{"formula": "cubic LaSrCuTeO6", "sg": "F-43m", "xc": "DFT-PBE", "remark": "without LO-TO splitting", "highest phonon wavenumber at q = 0 (without LO–TO splitting) [cm⁻¹]": 542}
{"formula": "cubic In2MgN2F2", "sg": "F-43m", "xc": "DFT-r2SCAN", "crystal density [g/cc]": 5.231, "avg. NN distance r_NN [Å]": 2.077, "lattice parameter a [Å]": 9.332, "In-site bond length averaged over the 3 nearest neighbours [Å]": 2.186}